First-principles data

triclinic Bi8IrSi7O28 (space group P1, #1); HSE; calculated bandgap: 2.26 eV
monoclinic Mg3WO6 (space group P2_1/c, #14); HSE; calculated bandgap: 4.74 eV
rhombohedral YbCuAl2 (10-11) surface (space group R-3m, #166); r²SCAN; r²SCAN adsorption energy E_ads of molecularly adsorbed CH4: -0.23 eV
triclinic Cs8Hg7RuH8F48 (space group P1, #1); r²SCAN; average volume per atom: 16.5 Å³ per atom
tetragonal Ta3Ga2 (space group P4/mbm, #127); r²SCAN; G: 120 GPa; tensile modulus: 301 GPa
Mg16Nb31SbO96 (space group P1); r²SCAN; formation enthalpy: -2.96 eV/atom
orthorhombic YIrAl (101) surface (space group Pnma, #62); r²SCAN; surface energy: 1.39 J m-2
orthorhombic Sr2HgS3 (space group Fdd2, #43); r²SCAN, averaged at 300 K, over all directions; mean hole effective mass mh*: 1.10 m_0